Relaxed structures from a DFT study of P on O's site in free-standing monolayer BiOCl

They can include metastable forms and reference structures, such as a clean host or a free molecule. Learned potentials proposed many of the starting structures, and made any amorphous part.

A slab (Bi50Cl50O49P, charge -1), relaxed in rev-vdW-DF2:
150
Lattice="19.3842 0 0 0 19.3842 0 0 0 21" pbc="T T F"
Cl 15.361 4.039 7.698
Cl 4.023 19.223 7.7
Cl 7.775 -0.002 7.8
Cl 11.611 0.003 7.79
Cl 7.773 3.873 7.791
Cl 11.609 3.878 7.8
Cl 19.297 3.938 7.773
Cl 3.946 4 7.79
Cl 0.004 7.813 7.827
Cl 3.895 7.795 7.819
Cl 7.773 7.776 7.792
Cl 11.618 7.775 7.793
Cl 15.473 7.817 7.808
Cl 0 11.63 7.835
Cl 3.865 11.622 7.813
Cl 7.761 11.626 7.794
Cl 11.623 11.634 7.794
Cl 15.519 11.638 7.812
Cl 3.911 15.443 7.809
Cl 19.38 15.448 7.827
Cl 7.766 15.485 7.794
Cl 11.611 15.484 7.792
Cl 15.489 15.466 7.82
Cl 0.087 19.324 7.774
Cl 15.439 19.262 7.79
Bi 2.106 1.792 9.031
Bi 17.278 2.086 9.029
Bi 9.692 1.938 9.199
Bi 13.53 1.922 9.207
Bi 5.854 1.954 9.207
Bi 5.832 5.846 9.205
Bi 9.696 5.823 9.216
Bi 13.556 5.846 9.202
Bi 17.427 5.851 9.225
Bi 1.945 9.689 9.231
Bi 5.828 9.699 9.221
Bi 9.694 9.703 9.213
Bi 13.557 9.706 9.222
Bi 17.436 9.703 9.23
Bi 1.948 13.558 9.23
Bi 5.827 13.555 9.222
Bi 9.69 13.558 9.213
Bi 13.556 13.562 9.221
Bi 17.439 13.573 9.231
Bi 1.956 17.41 9.226
Bi 5.828 17.415 9.203
Bi 9.688 17.438 9.216
Bi 13.552 17.415 9.205
Bi 1.955 5.823 9.268
Bi 17.428 17.437 9.268
O 17.276 3.95 10.389
O 2.107 19.311 10.392
O 9.691 0.003 10.484
P -0.001 1.937 10.5
O 7.754 1.937 10.481
O 11.63 1.94 10.481
O 15.485 1.904 10.479
O 3.9 1.972 10.48
O 5.848 3.891 10.467
O 9.693 3.874 10.484
O 13.568 3.881 10.464
O 7.774 5.829 10.501
O 11.619 5.823 10.501
O 19.351 5.837 10.52
O 3.948 5.875 10.498
O 15.447 5.887 10.502
O 1.943 7.755 10.536
O 5.857 7.79 10.5
O 9.699 7.764 10.488
O 13.532 7.796 10.501
O 17.431 7.786 10.533
O 0.001 9.692 10.519
O 3.884 9.703 10.499
O 7.772 9.706 10.498
O 11.616 9.711 10.502
O 15.493 9.713 10.5
O 1.936 11.63 10.517
O 5.826 11.624 10.513
O 9.692 11.63 10.5
O 13.558 11.637 10.513
O 17.448 11.631 10.516
O 3.891 13.548 10.5
O -0.001 13.569 10.519
O 7.768 13.55 10.502
O 11.612 13.554 10.498
O 15.5 13.557 10.499
O 1.953 15.474 10.533
O 5.851 15.465 10.501
O 9.685 15.497 10.488
O 13.527 15.471 10.5
O 17.441 15.506 10.537
O 0.034 17.423 10.521
O 3.937 17.375 10.503
O 7.765 17.438 10.501
O 11.61 17.432 10.501
O 15.436 17.386 10.498
O 5.817 19.38 10.464
O 13.536 19.37 10.467
O 2.012 4.044 10.608
O 17.373 19.213 10.611
Bi 15.499 3.893 11.732
Bi 3.885 19.367 11.733
Bi 3.912 3.895 11.774
Bi 7.765 3.887 11.771
Bi 11.634 3.883 11.769
Bi 3.907 7.767 11.798
Bi 7.768 7.765 11.778
Bi 11.624 7.766 11.78
Bi 15.477 7.77 11.795
Bi 19.368 7.792 11.793
Bi 0 11.63 11.801
Bi 3.885 11.626 11.784
Bi 7.764 11.629 11.788
Bi 11.62 11.633 11.788
Bi 15.5 11.635 11.784
Bi 0.017 15.468 11.794
Bi 3.907 15.49 11.795
Bi 7.761 15.495 11.78
Bi 11.617 15.496 11.778
Bi 15.477 15.494 11.798
Bi 7.75 19.378 11.769
Bi 11.62 19.374 11.771
Bi 15.472 19.366 11.775
Bi 0.146 4.043 11.969
Bi 19.238 19.216 11.97
Cl 5.874 1.935 13.173
Cl 9.692 1.939 13.166
Cl 13.51 1.943 13.173
Cl 17.385 1.854 13.226
Cl 1.998 2.028 13.227
Cl 5.879 5.85 13.191
Cl 9.7 5.803 13.188
Cl 13.527 5.833 13.181
Cl 17.324 5.883 13.209
Cl 1.94 9.713 13.2
Cl 5.837 9.704 13.207
Cl 9.696 9.699 13.206
Cl 13.546 9.711 13.208
Cl 17.449 9.711 13.21
Cl 1.935 13.549 13.21
Cl 5.838 13.549 13.208
Cl 17.444 13.547 13.2
Cl 9.688 13.561 13.206
Cl 13.547 13.556 13.207
Cl 2.062 17.377 13.211
Cl 5.857 17.428 13.181
Cl 13.505 17.411 13.192
Cl 9.684 17.458 13.188
Cl 2.101 5.962 13.301
Cl 17.284 17.299 13.302

A slab (Bi50Cl50O49P, charge -2, net moment 1 μB), relaxed in r2SCAN+rVV10:
150
Lattice="19.2536 0 0 0 19.2536 0 0 0 21" pbc="T T F"
Cl 7.72 3.846 7.644
Cl 7.722 7.716 7.632
Cl 11.553 7.697 7.639
Cl 7.706 11.543 7.618
Cl 11.533 11.525 7.613
Cl 15.409 11.517 7.639
Cl -0.002 15.266 7.579
Cl 3.904 15.346 7.644
Cl 15.326 15.325 7.627
Cl 7.703 15.39 7.629
Cl 11.517 15.384 7.613
Cl 4.001 19.232 7.571
Cl 15.231 19.216 7.571
Cl 7.714 0.018 7.659
Cl 11.536 0.019 7.659
Cl 11.567 3.845 7.663
Cl 3.908 3.95 7.696
Cl 15.354 3.931 7.707
Cl 0.002 7.725 7.704
Cl 3.862 7.745 7.669
Cl 15.395 7.71 7.691
Cl 0 11.534 7.679
Cl 3.84 11.549 7.652
Cl 0.006 19.236 7.687
Cl 0.001 3.86 7.826
Bi 9.628 9.626 9.049
Bi 13.452 13.449 9.036
Bi 5.786 13.466 9.049
Bi 9.619 13.461 9.04
Bi 5.759 17.319 9.048
Bi 13.47 17.288 9.034
Bi 2.012 1.839 9.134
Bi 9.635 1.925 9.059
Bi 13.494 1.929 9.086
Bi 5.787 1.961 9.078
Bi 5.785 5.801 9.08
Bi 9.635 5.782 9.074
Bi 13.483 5.785 9.088
Bi 1.929 9.627 9.089
Bi 5.787 9.632 9.066
Bi 13.47 9.616 9.068
Bi 17.324 9.607 9.09
Bi 1.918 13.491 9.064
Bi 17.311 13.472 9.056
Bi 1.886 17.326 9.086
Bi 9.618 17.328 9.053
Bi 17.343 17.314 9.074
Bi 17.272 1.829 9.166
Bi 17.342 5.733 9.17
Bi 1.951 5.774 9.158
O 19.235 17.193 10.217
O 17.021 19.129 10.197
O 2.222 19.157 10.189
O 5.768 0.002 10.313
O 7.71 1.922 10.327
O 11.556 1.921 10.331
O 9.633 3.849 10.322
O 5.834 3.883 10.324
O 7.731 5.801 10.341
O 11.539 5.784 10.346
O 5.824 7.745 10.337
O 9.634 7.711 10.318
O 13.453 7.726 10.345
O 7.72 9.641 10.319
O 11.537 9.628 10.32
O 15.392 9.637 10.332
O 3.863 9.653 10.328
O 9.622 11.542 10.307
O 13.451 11.536 10.325
O 1.921 11.566 10.341
O 5.79 11.552 10.331
O 17.329 11.554 10.335
O 11.516 13.446 10.308
O 15.367 13.431 10.292
O 3.872 13.468 10.322
O 7.72 13.461 10.315
O 19.244 13.502 10.322
O 13.406 15.337 10.293
O 5.808 15.354 10.324
O 9.617 15.395 10.295
O 15.301 17.209 10.349
O 7.7 17.322 10.32
O 11.537 17.316 10.315
O 13.477 19.234 10.311
O 9.625 19.251 10.318
O 3.883 1.99 10.408
O 15.381 1.959 10.428
O 13.468 3.869 10.359
O 0.01 5.836 10.407
O 15.354 5.81 10.394
O 3.916 5.862 10.355
O 1.937 7.734 10.397
O 17.318 7.719 10.403
O -0.001 9.631 10.363
O 1.957 15.381 10.363
O 17.269 15.367 10.354
O 3.93 17.239 10.36
O 1.975 4.001 10.508
O 17.299 3.956 10.498
P 0.029 1.685 10.832
Bi 19.229 15.46 11.544
Bi 7.703 -0.002 11.586
Bi 11.55 3.845 11.606
Bi 7.711 3.86 11.594
Bi 15.38 3.886 11.647
Bi 3.882 7.728 11.627
Bi 7.718 7.716 11.597
Bi 11.546 7.708 11.599
Bi 15.389 7.719 11.641
Bi 0.003 7.773 11.644
Bi 11.538 11.545 11.585
Bi 3.854 11.558 11.594
Bi 7.71 11.551 11.587
Bi 15.391 11.551 11.584
Bi 19.248 11.601 11.607
Bi 15.352 15.349 11.598
Bi 3.885 15.367 11.586
Bi 7.708 15.394 11.576
Bi 11.535 15.383 11.566
Bi 3.879 19.214 11.57
Bi 11.545 19.24 11.587
Bi 15.355 19.157 11.568
Bi 3.883 3.881 11.685
Bi 0.073 4.054 11.839
Bi 19.09 0.142 12.904
Cl 5.893 1.947 13.012
Cl 9.632 1.899 12.997
Cl 13.376 1.913 13.026
Cl 5.871 5.846 13.041
Cl 9.639 5.787 13.022
Cl 13.413 5.813 13.044
Cl 9.629 9.642 13.023
Cl 13.446 9.646 13.029
Cl 1.934 9.685 13.031
Cl 5.812 9.669 13.029
Cl 17.317 9.669 13.033
Cl 13.413 13.429 13.018
Cl 17.297 13.415 13.005
Cl 1.927 13.451 13.019
Cl 5.81 13.46 13.018
Cl 9.617 13.468 13.01
Cl 5.833 17.299 13.022
Cl 9.619 17.332 12.996
Cl 13.379 17.265 13.011
Cl 1.932 17.371 13.028
Cl 17.173 5.932 13.15
Cl 2.122 5.976 13.151
Cl 17.046 17.064 13.186
Cl 2.31 2.232 13.322
Cl 17.05 1.863 13.429

A slab (Bi50Cl50O49P, charge -2, net moment 1 μB), relaxed in rev-vdW-DF2:
150
Lattice="19.3842 0 0 0 19.3842 0 0 0 21" pbc="T T F"
Cl 7.772 0.017 7.648
Cl 11.607 0.016 7.647
Cl 7.773 3.878 7.639
Cl 7.772 7.768 7.631
Cl 11.633 7.752 7.636
Cl 3.866 11.625 7.647
Cl 7.758 11.618 7.616
Cl 11.616 11.604 7.613
Cl 15.515 11.598 7.64
Cl 3.928 15.449 7.641
Cl 15.437 15.429 7.626
Cl 19.381 15.368 7.584
Cl 7.757 15.491 7.622
Cl 11.598 15.484 7.61
Cl 15.324 19.339 7.569
Cl 4.037 19.356 7.575
Cl 11.642 3.878 7.654
Cl 3.94 3.981 7.685
Cl 15.451 3.965 7.694
Cl 0.002 7.78 7.699
Cl 3.887 7.796 7.666
Cl 15.5 7.765 7.687
Cl -0.002 11.613 7.676
Cl 0.004 19.369 7.681
Cl 0.002 3.886 7.811
Bi 13.545 13.542 9.045
Bi 9.685 13.552 9.046
Bi 5.8 17.435 9.049
Bi 13.562 17.408 9.035
Bi 2.021 1.866 9.131
Bi 9.698 1.938 9.06
Bi 13.579 1.943 9.082
Bi 5.827 1.97 9.077
Bi 5.825 5.839 9.085
Bi 9.698 5.821 9.078
Bi 13.57 5.827 9.09
Bi 1.942 9.693 9.094
Bi 5.824 9.698 9.073
Bi 9.694 9.691 9.057
Bi 13.564 9.683 9.076
Bi 17.443 9.677 9.097
Bi 1.934 13.584 9.069
Bi 5.826 13.556 9.053
Bi 17.432 13.568 9.064
Bi 9.684 17.445 9.054
Bi 17.46 17.437 9.093
Bi 1.9 17.452 9.103
Bi 17.385 1.853 9.156
Bi 1.964 5.815 9.159
Bi 17.454 5.777 9.171
O 2.211 19.296 10.234
O 17.152 19.271 10.232
O 5.815 0.002 10.327
O 7.763 1.936 10.343
O 11.632 1.937 10.346
O 5.867 3.907 10.346
O 9.697 3.876 10.339
O 9.699 7.764 10.341
O 3.887 9.717 10.349
O 7.772 9.705 10.341
O 11.617 9.694 10.343
O 9.689 11.619 10.33
O 13.547 11.616 10.349
O 11.597 13.538 10.329
O 15.474 13.53 10.32
O 3.898 13.557 10.34
O 7.773 13.55 10.334
O 19.377 13.596 10.346
O 13.503 15.443 10.319
O 5.85 15.459 10.34
O 9.683 15.498 10.313
O 19.369 17.32 10.257
O 7.755 17.439 10.338
O 11.613 17.432 10.333
O 9.691 19.382 10.332
O 13.558 19.365 10.319
O 3.917 1.997 10.421
O 15.475 1.973 10.439
O 13.557 3.897 10.374
O 7.782 5.839 10.361
O 11.617 5.825 10.365
O 15.459 5.848 10.411
O 0.01 5.874 10.422
O 3.939 5.895 10.378
O 1.949 7.784 10.415
O 5.859 7.795 10.36
O 13.546 7.778 10.367
O 17.436 7.769 10.42
O -0.001 9.699 10.384
O 15.499 9.702 10.356
O 1.933 11.645 10.362
O 5.829 11.629 10.352
O 17.447 11.634 10.358
O 1.972 15.486 10.386
O 17.391 15.474 10.381
O 15.411 17.328 10.363
O 3.954 17.359 10.376
O 1.989 4.009 10.511
O 17.415 3.973 10.507
P 0.021 1.709 10.827
Bi 7.764 3.883 11.628
Bi 11.626 3.87 11.638
Bi 7.77 7.768 11.633
Bi 11.624 7.759 11.635
Bi 3.878 11.638 11.63
Bi 7.762 11.63 11.623
Bi 11.617 11.624 11.621
Bi 15.499 11.631 11.625
Bi 19.381 11.677 11.645
Bi 3.915 15.473 11.621
Bi 7.761 15.5 11.61
Bi 11.612 15.491 11.602
Bi 15.452 15.456 11.632
Bi 19.365 15.559 11.581
Bi 15.455 19.299 11.601
Bi 3.907 19.351 11.603
Bi 7.755 19.382 11.618
Bi 11.622 19.372 11.616
Bi 3.911 3.905 11.709
Bi 15.479 3.911 11.673
Bi 0.003 7.823 11.677
Bi 3.907 7.78 11.663
Bi 15.493 7.772 11.676
Bi 0.067 4.079 11.867
Bi 19.252 0.09 12.868
Cl 9.699 1.916 13.039
Cl 9.684 17.448 13.038
Cl 13.461 1.929 13.067
Cl 5.939 1.956 13.057
Cl 9.704 5.824 13.065
Cl 13.506 5.849 13.085
Cl 5.904 5.875 13.082
Cl 5.848 9.73 13.073
Cl 9.696 9.705 13.067
Cl 13.542 9.71 13.074
Cl 17.436 9.734 13.079
Cl 1.945 9.751 13.076
Cl 1.947 13.539 13.064
Cl 13.511 13.526 13.062
Cl 17.415 13.51 13.054
Cl 5.849 13.55 13.061
Cl 9.684 13.559 13.053
Cl 5.881 17.414 13.062
Cl 13.465 17.385 13.053
Cl 1.985 17.466 13.1
Cl 2.13 6.007 13.189
Cl 17.294 5.965 13.189
Cl 17.178 17.231 13.232
Cl 2.301 2.179 13.329
Cl 17.175 1.801 13.431
